{"formula": "MgO", "sg": "Fm-3m", "case": "Ti on Mg's site next to interstitial H, charge 0, spin 1/2, about Cs symmetry, nucleus: Mg with 1 H at 1.84 Å and 6 O at 2.09 to 2.26 Å, 2.87 Å from the atom with the most spin, mean of 2 alike", "xc": "DFT-HSE06", "e²qQ/h for ²⁵Mg [MHz]": -2.96, "asymmetry parameter η": 0.58, "atomic spin population (Voronoi partitioning) [electrons]": 0.003}
{"formula": "Hf_In point defect close to the interface of amorphous HfO₂ on amorphous In₂O₃", "case": "interface 1, depth 3.0 Å into a-In₂O₃, 6 oxygen neighbors", "xc": "DFT-HSE06", "remark": "one site in one model", "total spin magnetization in charge state +1 [μB]": 0.00, "shortest bond distance from the Hf atom, to a neighbouring O, charge state +1 [Å]": 2.035, "IAO partial charge on Hf (charge state +1) [e]": 1.62}
{"formula": "clean Ge(001)-2×1", "case": "band of the symmetric B-H stretch of BH2 bonded to two Ge (one mode per cell) at the reacting site after the step BH3(g) → BH2* + H* (at the two atoms of one dimer (bare Ge and bare Ge)), 2.6 nm² cell", "xc": "rev-vdW-DF2", "remark": "other bonds also changed, which the equation doesn't show; the product may have lower forms", "mean bond distance of the stretching bonds [Å]": 1.209}
{"formula": "GaN", "case": "Ca–Li complex (Ca(Ga)–Liᵢ), charge +1, spin 1/2, about Cs symmetry, nucleus: Ga with 4 N at 1.91 to 2.00 Å, 2.0 Å from the atom with the most spin", "xc": "DFT-HSE06", "remark": "the isotropic part lacks core polarization", "⁶⁹Ga isotropic hyperfine coupling [MHz]": -67.8, "dipolar hyperfine coupling T(⁶⁹Ga) (A∥ = A_iso + 2T) [MHz]": -2.34}
{"formula": "CH3 adsorbed on Mo(321) precovered with 1.2 PhEt per nm²", "case": "1.67 nm² cell, PhEt: ethylbenzene", "xc": "rev-vdW-DF2", "net Bader charge of the adsorbate [e]": -0.50, "Δφ on adsorption [eV]": -0.06, "maximum harmonic vibrational wavenumber of the adsorbate [cm⁻¹]": 2966}
{"formula": "alpha-cristobalite SiO₂ (101) surface carrying 4.9 × 10¹⁴ single silanols/cm²", "case": "band of the Si-O stretch of OH bonded to Si (mixed with the motion of the slab's own bonds; the higher in wavenumber of 2 such; one mode per cell) at the reacting site before the step O-HfI3* + H2O → O-HfI2(OH)* + HI (earlier: HfI4 binds at O-H and loses I as HI), in-plane cell area of 1.6 nm²", "xc": "DFT-PBEsol", "remark": "not checked against measurements; rough, from few k-points", "IR intensity per cell summed over both in-plane directions [km/mol]": 160}
{"formula": "amorphous In-Ga-Zn oxide (In:Ga:Zn = 2:3:1)", "case": "O atom (bonded to 1 In and 2 Ga at 1.83 to 2.24 Å), defect-free, quenched sample 5", "xc": "DFT-r2SCAN", "remark": "such values missed their lab check; a learned potential made the glass", "nuclear quadrupole coupling constant C_Q of ¹⁷O [MHz]": 3.78, "electric field gradient asymmetry parameter": 0.55}
{"formula": "diamond cubic Si", "sg": "Fd-3m", "case": "S on Si's site, neutral", "xc": "HSE06 (partly with r²SCAN force constants) + T-matrix and Boltzmann transport", "remark": "the same calculation in r2SCAN missed its lab check; rough, as its electronic state depends on the k-points; the force constants are rough", "lattice thermal conductivity (LTC) with 1 × 10^17 defects/cm^3 at T = 300 K [W/(m K)]": 173, "lattice thermal conductivity at 300 K for a defect concentration of 1 × 10¹⁸ cm⁻³ [W/(m K)]": 165, "lattice thermal conductivity κl (300 K, 1e19 defects/cm³) [W/(m K)]": 127, "phonon thermal conductivity at 300 K and a defect density of 1 × 10²⁰ cm⁻³ [W/(m K)]": 60.9}